| Formula | Symmetry | Functional | Enthalpy of formation [eV per atom] |
|---|---|---|---|
| K4AgNp3O12 | Im-3m | r2SCAN+U | -2.49 |
| Ba3NiRuIrO9 | P-3m1 | r2SCAN+U | -2.06 |
| hexagonal ScRuSi | - | r2SCAN | -0.97 |
| RuRh6Zn | P4/mmm | r2SCAN | -0.09 |